DFT results

Q: What does DFT (r2SCAN) give for monoclinic Sn<sub>3</sub>Pt<sub>2</sub>Sr<sub>2</sub> (C2/m, no. 12)?
A: The unscreened Drude plasma energy is 3.94 eV, the smallest eigenvalue of the unscreened plasma frequency tensor is 3.30 eV, the lowest volume plasmon energy E<sub>p</sub> is 12.07 eV, the LSPR quality factor −ε′/ε″ (λ = 633 nm) is 0.24, the solar absorptance of an opaque sample is 41 % and the daylight transmittance of a 10 nm film is 28 %.

Q: What does DFT (r2SCAN) give for orthorhombic TiHf<sub>2</sub>B<sub>2</sub> (Immm, no. 71)?
A: The unscreened Drude plasma energy is 2.97 eV, the smallest eigenvalue of the unscreened plasma frequency tensor is 2.51 eV, the lowest volume plasmon energy E<sub>p</sub> is 19.55 eV, the solar absorptance of an opaque sample is 45 %, the daylight transmittance of a 10 nm film is 22 % and the width of the energy range where the principal components of Re ε differ in sign is 0.00 eV.

Task: estimate the DFT (r2SCAN) result for monoclinic Al<sub>2</sub>GaAg<sub>8</sub> (C2/m, no. 12).
Answer: unscreened Drude plasma energy 7.12 eV, smallest eigenvalue of the unscreened plasma frequency tensor 7.01 eV, LSPR quality factor −ε′/ε″ (λ = 633 nm) 1.3, solar absorptance of an opaque sample 21 %, daylight transmittance of a 10 nm film 31 % and width of the energy range where the principal components of Re ε differ in sign 0.00 eV

Task: estimate the r2SCAN+rVV10 result for rhombohedral GaNiSrBa (R3m, no. 160).
Answer: unscreened Drude plasma energy 3.03 eV, smallest eigenvalue of the unscreened plasma frequency tensor 1.62 eV, lowest volume plasmon energy E<sub>p</sub> 4.84 eV, photon-energy span of the clear window above the plasmon 0.00 eV, LSPR quality factor −ε′/ε″ (λ = 633 nm) 0.82 and solar absorptance of an opaque sample 40 %

Task: estimate the DFT (r2SCAN) result for Ca3NiIn3Sn2 (P-62m).
Answer: unscreened Drude plasma energy 3.21 eV, smallest eigenvalue of the unscreened plasma frequency tensor 3.14 eV, lowest volume plasmon energy E<sub>p</sub> 12.18 eV, LSPR quality factor −ε′/ε″ (λ = 633 nm) 0.25, solar absorptance of an opaque sample 43 % and daylight transmittance of a 10 nm film 23 %

Task: estimate the DFT (r2SCAN) result for cubic Sn<sub>3</sub>Ni<sub>20</sub>B<sub>6</sub> (Fm-3m, no. 225).
Answer: unscreened Drude plasma energy 2.47 eV, LSPR quality factor −ε′/ε″ (λ = 633 nm) 0.20, solar absorptance of an opaque sample 42 %, daylight transmittance of a 10 nm film 31 % and average imaginary part of the interband relative permittivity (800–2500 nm) 42

Task: estimate the DFT (r2SCAN) result for orthorhombic Sn<sub>2</sub>La (Cmmm, no. 65).
Answer: unscreened Drude plasma energy 4.14 eV, smallest eigenvalue of the unscreened plasma frequency tensor 3.34 eV, lowest volume plasmon energy E<sub>p</sub> 13.23 eV, LSPR quality factor −ε′/ε″ (λ = 633 nm) 0.20, solar absorptance of an opaque sample 40 % and daylight transmittance of a 10 nm film 28 %

Task: estimate the DFT (r2SCAN) result for orthorhombic Zn<sub>5</sub>Co<sub>3</sub> (Cmmm, no. 65).
Answer: unscreened Drude plasma energy 6.25 eV, smallest eigenvalue of the unscreened plasma frequency tensor 6.08 eV, lowest volume plasmon energy E<sub>p</sub> 14.15 eV, solar absorptance of an opaque sample 39 %, daylight transmittance of a 10 nm film 30 % and width of the energy range where the principal components of Re ε differ in sign 0.00 eV

Task: estimate the DFT (r2SCAN) result for tetragonal Ni<sub>5</sub>MnSb (P4/mmm, no. 123).
Answer: unscreened Drude plasma energy 3.98 eV, smallest eigenvalue of the unscreened plasma frequency tensor 3.90 eV, lowest volume plasmon energy E<sub>p</sub> 13.18 eV, LSPR quality factor −ε′/ε″ (λ = 633 nm) 0.47, solar absorptance of an opaque sample 34 % and daylight transmittance of a 10 nm film 20 %

Task: estimate the DFT (r2SCAN) result for orthorhombic InPt<sub>6</sub>Mg<sub>5</sub> (Immm, no. 71).
Answer: unscreened Drude plasma energy 6.60 eV, smallest eigenvalue of the unscreened plasma frequency tensor 5.52 eV, lowest volume plasmon energy E<sub>p</sub> 16.01 eV, LSPR quality factor −ε′/ε″ (λ = 633 nm) 0.42, solar absorptance of an opaque sample 32 % and daylight transmittance of a 10 nm film 28 %

Q: What does DFT (r2SCAN) give for tetragonal PdNiFe (I4mm, no. 107)?
A: The unscreened Drude plasma energy is 6.54 eV, the smallest eigenvalue of the unscreened plasma frequency tensor is 5.68 eV, the LSPR quality factor −ε′/ε″ (λ = 633 nm) is 0.44, the solar absorptance of an opaque sample is 31 %, the daylight transmittance of a 10 nm film is 20 % and the width of the energy range where the principal components of Re ε differ in sign is 0.00 eV.

Q: What does DFT (r2SCAN) give for tetragonal Au<sub>5</sub>MgCa<sub>4</sub> (P4/mmm, no. 123)?
A: The unscreened Drude plasma energy is 6.39 eV, the smallest eigenvalue of the unscreened plasma frequency tensor is 6.20 eV, the lowest volume plasmon energy E<sub>p</sub> is 10.64 eV, the LSPR quality factor −ε′/ε″ (λ = 633 nm) is 0.63, the solar absorptance of an opaque sample is 27 % and the daylight transmittance of a 10 nm film is 41 %.

Q: What does DFT (r2SCAN) give for tetragonal Ga<sub>2</sub>AuPdLa (P4/nmm, no. 129)?
A: The unscreened Drude plasma energy is 4.38 eV, the smallest eigenvalue of the unscreened plasma frequency tensor is 2.59 eV, the lowest volume plasmon energy E<sub>p</sub> is 12.98 eV, the LSPR quality factor −ε′/ε″ (λ = 633 nm) is 0.37, the solar absorptance of an opaque sample is 36 % and the daylight transmittance of a 10 nm film is 32 %.

Q: What does DFT (r2SCAN) give for tetragonal MgY<sub>4</sub>La (P4/mmm, no. 123)?
A: The unscreened Drude plasma energy is 2.59 eV, the smallest eigenvalue of the unscreened plasma frequency tensor is 1.37 eV, the lowest volume plasmon energy E<sub>p</sub> is 11.23 eV, the LSPR quality factor −ε′/ε″ (λ = 633 nm) is 0.08, the solar absorptance of an opaque sample is 43 % and the daylight transmittance of a 10 nm film is 26 %.

Task: estimate the DFT (r2SCAN) result for cubic Ga<sub>2</sub>Co<sub>3</sub>V<sub>3</sub> (Pn-3m, no. 224).
Answer: unscreened Drude plasma energy 2.87 eV, lowest volume plasmon energy E<sub>p</sub> 17.02 eV, solar absorptance of an opaque sample 42 %, daylight transmittance of a 10 nm film 12 % and average imaginary part of the interband relative permittivity (800–2500 nm) 32

Q: What does DFT (r2SCAN) give for monoclinic Ag<sub>3</sub>Pt<sub>5</sub> (C2/m, no. 12)?
A: The unscreened Drude plasma energy is 4.98 eV, the smallest eigenvalue of the unscreened plasma frequency tensor is 3.84 eV, the lowest volume plasmon energy E<sub>p</sub> is 23.85 eV, the LSPR quality factor −ε′/ε″ (λ = 633 nm) is 0.77, the solar absorptance of an opaque sample is 28 % and the daylight transmittance of a 10 nm film is 25 %.

Q: What does r2SCAN+rVV10 give for monoclinic YSr<sub>5</sub>S<sub>6</sub> (C2/m, no. 12)?
A: The unscreened Drude plasma energy is 2.72 eV, the smallest eigenvalue of the unscreened plasma frequency tensor is 2.60 eV, the lowest volume plasmon energy E<sub>p</sub> is 1.33 eV, the photon-energy span of the clear window above the plasmon is 2.47 eV, the solar absorptance of an opaque sample is 72 % and the daylight transmittance of a 10 nm film is 96 %.

Task: estimate the DFT (r2SCAN) result for tetragonal In<sub>5</sub>YSr<sub>4</sub> (P4/mmm, no. 123).
Answer: unscreened Drude plasma energy 4.57 eV, smallest eigenvalue of the unscreened plasma frequency tensor 3.62 eV, lowest volume plasmon energy E<sub>p</sub> 10.63 eV, LSPR quality factor −ε′/ε″ (λ = 633 nm) 0.46, solar absorptance of an opaque sample 37 % and daylight transmittance of a 10 nm film 31 %

Q: What does DFT (r2SCAN) give for Sc4PtAu3 (Pmm2)?
A: The unscreened Drude plasma energy is 3.76 eV, the smallest eigenvalue of the unscreened plasma frequency tensor is 3.13 eV, the lowest volume plasmon energy E<sub>p</sub> is 12.18 eV, the LSPR quality factor −ε′/ε″ (λ = 633 nm) is 0.47, the solar absorptance of an opaque sample is 40 % and the daylight transmittance of a 10 nm film is 38 %.

Q: What does r2SCAN+rVV10 give for NiIrTe4 (P2/m)?
A: The unscreened Drude plasma energy is 3.69 eV, the smallest eigenvalue of the unscreened plasma frequency tensor is 2.64 eV, the lowest volume plasmon energy E<sub>p</sub> is 19.21 eV, the LSPR quality factor −ε′/ε″ (λ = 633 nm) is 0.17, the solar absorptance of an opaque sample is 43 % and the daylight transmittance of a 10 nm film is 26 %.

Q: What does r2SCAN+rVV10 give for rhombohedral PdY<sub>2</sub>Te (R-3m, no. 166)?
A: The unscreened Drude plasma energy is 2.99 eV, the smallest eigenvalue of the unscreened plasma frequency tensor is 2.85 eV, the lowest volume plasmon energy E<sub>p</sub> is 4.22 eV, the photon-energy span of the clear window above the plasmon is 0.00 eV, the solar absorptance of an opaque sample is 54 % and the daylight transmittance of a 10 nm film is 57 %.

Task: estimate the DFT (r2SCAN) result for Ca3Ag6In5 (Immm).
Answer: unscreened Drude plasma energy 4.38 eV, smallest eigenvalue of the unscreened plasma frequency tensor 4.01 eV, lowest volume plasmon energy E<sub>p</sub> 9.79 eV, LSPR quality factor −ε′/ε″ (λ = 633 nm) 0.62, solar absorptance of an opaque sample 30 % and daylight transmittance of a 10 nm film 30 %

Task: estimate the DFT (r2SCAN) result for Heusler ScCu2In (Fm-3m).
Answer: unscreened Drude plasma energy 4.95 eV, lowest volume plasmon energy E<sub>p</sub> 13.25 eV, LSPR quality factor −ε′/ε″ (λ = 633 nm) 0.24, solar absorptance of an opaque sample 47 %, daylight transmittance of a 10 nm film 37 % and average imaginary part of the interband relative permittivity (800–2500 nm) 18

Q: What does DFT (r2SCAN) give for tetragonal AuRhHf (I4mm, no. 107)?
A: The unscreened Drude plasma energy is 3.42 eV, the smallest eigenvalue of the unscreened plasma frequency tensor is 2.74 eV, the lowest volume plasmon energy E<sub>p</sub> is 11.56 eV, the solar absorptance of an opaque sample is 53 %, the daylight transmittance of a 10 nm film is 32 % and the width of the energy range where the principal components of Re ε differ in sign is 0.00 eV.